Simulation summary

a-SiO<sub>2</sub> (4.1 OH/nm²), bis(ethylbenzene)molybdenum adsorbed, 1.45 nm² cell | r²SCAN+rVV10 (remark: one patch of a glass that a learned potential made; the slab has a lower form) | μ<sub>cell</sub>(after adsorption) − μ<sub>cell</sub>(before adsorption), positive for the positive end outward 0.24 e Å | zero-point vibrational energy correction to E<sub>ads</sub> 0.07 eV | entropy of adsorption in the harmonic approximation at 250 °C and 1 bar -202 J/(mol K)